[PET-MAD-S 1.6 (machine-learned potential)] Ga4AlAsSb4 (space group Cm): lowest optical phonon frequency at Γ (imaginary shown as negative) = 56.17 cm⁻¹
[RPBE] Co3Fe (space group Pm-3m): electronic density of states near the Fermi level (within about 0.2 eV) = 0.931 states/eV per atom, mean Fermi velocity ⟨vF⟩ = 3.689 10⁵ m/s, spin polarisation of the electronic states near the Fermi level = -67.26 %, largest local spin magnetic moment μ_spin = 2.779 μ_B
[GGA-PBE] In3PSb2 (space group Cmmm) (remark: doubtful: the cell's symmetry or starting geometry may have kept it from a lower structure): electronic density of states near the Fermi level (within about 0.4 eV) = 0.568 states/eV per atom, energy difference ΔE with respect to the I4/mmm ordered configuration = 18.26 meV/atom
[GGA-PBE] Ca7Mn4Ga4Sn9 (space group P4/m): enthalpy of formation = -0.33 eV/atom